We ran SevenNet-0+D3(BJ) (machine-learned potential) on Zn2AlNSe2 in Cmc21, orthorhombic and found that its frequency of the lowest Γ-point optical mode (negative values denote imaginary frequencies) is 64.69 cm⁻¹.

We ran MACE-MPA-0 (machine-learned potential) on Mn2Fe3Ga3 in Pmmm, orthorhombic and found that its frequency of the lowest Γ-point optical mode (negative values denote imaginary frequencies) is 103.5 cm⁻¹.

When β-uranium disilicide is calculated with DFT-r2SCAN (remark: doubtful: the cell isn't fully relaxed), the frequency of the lowest Γ-point optical mode (negative values denote imaginary frequencies) is 194.1 cm⁻¹.

When B5NPAs3 in Imm2, orthorhombic is calculated with GFN1-xTB (tight binding), the frequency of the lowest Γ-point optical mode (negative values denote imaginary frequencies) is -228.1 cm⁻¹.

When YPb2 in I41/amd, tetragonal is calculated with DFT (LDA), the frequency of the lowest Γ-point optical mode (negative values denote imaginary frequencies) is 12.02 cm⁻¹.

We ran SevenNet-0 (machine-learned potential) on Mo12IrRh3 in Fm-3, cubic and found that its frequency of the lowest Γ-point optical mode (negative values denote imaginary frequencies) is 90.39 cm⁻¹.

When In6Al2O in Fm-3m, cubic is calculated with DFT-r2SCAN, the frequency of the lowest Γ-point optical mode (negative values denote imaginary frequencies) is -43.78 cm⁻¹.

When PbZnTe2 in R3m (+2% biaxial strain in the (0001) plane, other dimensions held) is calculated with r2SCAN+D3(BJ), the frequency of the lowest Γ-point optical mode (negative values denote imaginary frequencies) is 24.22 cm⁻¹.

When KUF6 in R-3, rhombohedral is calculated with DFT-HSE06 (remark: doubtful), the frequency of the lowest Γ-point optical mode (negative values denote imaginary frequencies) is 47.88 cm⁻¹.

We ran rev-vdW-DF2 on ordered Ga0.5Al0.5S in P-6m2, hexagonal and found that its frequency of the lowest Γ-point optical mode (negative values denote imaginary frequencies) is 32.01 cm⁻¹.

We ran MACE-MPA-0 (machine-learned potential) on TiW3CN3 in P3m1, trigonal and found that its frequency of the lowest Γ-point optical mode (negative values denote imaginary frequencies) is 33.68 cm⁻¹.

When YAuZn2Ge in I4mm, tetragonal is calculated with PET-OMat-S (machine-learned potential), the frequency of the lowest Γ-point optical mode (negative values denote imaginary frequencies) is 61.72 cm⁻¹.

When Pb2PdO3 in Immm, orthorhombic is calculated with DFT-PBEsol, the frequency of the lowest Γ-point optical mode (negative values denote imaginary frequencies) is -173.8 cm⁻¹.

When La2YBiO4Te2 in Amm2 is calculated with DFT-PBEsol, the frequency of the lowest Γ-point optical mode (negative values denote imaginary frequencies) is 64.60 cm⁻¹.

We ran DFT-HSE06 on MgNi2Al in P63/mmc, hexagonal and found that its frequency of the lowest Γ-point optical mode (negative values denote imaginary frequencies) is 100.5 cm⁻¹.

When silver antimony sulfide in P4mm, tetragonal is calculated with DFT-r2SCAN, the frequency of the lowest Γ-point optical mode (negative values denote imaginary frequencies) is -86.92 cm⁻¹.